{"compound": "amorphous ternary oxide containing indium and zinc in a mole ratio of 1 to 3", "system": "O atom (neighbours In at 2.05 Å (which has 6 O), In at 2.08 Å (4 O), In at 2.16 Å (6 O); 2.49 Å from the defect) at an O vacancy holding two H (charge +1; as two H on metals; the missing O was bonded to 1 In and 3 Zn; nearest metals In at 1.9 Å, Zn at 2.1 Å, Zn at 2.2 Å, Zn at 2.4 Å and In at 3.3 Å)", "method": "LAK on r2SCAN geometries", "remark": "a learned potential made the glass; the structure isn't a minimum in HSE06; this form is never the stable one in HSE06", "s-orbital spin population in the atom's PAW sphere [electrons]": 0.002, "p-orbital spin population in the atom's PAW sphere [electrons]": 0.058}
{"compound": "OH-terminated amorphous SiO2 (4.1 OH nm⁻²)", "system": "reaction O-H* + RuO4 → O-RuO3(OH)* at a full inhibitor layer of (dimethylamino)trimethylsilane (bound by SiMe3(NMe2) + H* → SiC3H9* + C2H7N; 2.8 per nm²), less one molecule per cell,, in-plane cell area 1.45 nm², pressure of the gas 10 Pa", "method": "transition-state theory on r2SCAN+rVV10", "remark": "not checked against measurements; one patch of a glass that a learned potential made; the slab has a lower form; with estimated vibrations", "log₁₀ of the Arrhenius prefactor for the surface reaction starting from the adsorbed state, in s⁻¹, at 250 °C": 11.2, "lg(k/s⁻¹) for the reaction starting from the adsorbed state, 250 °C": -1.5}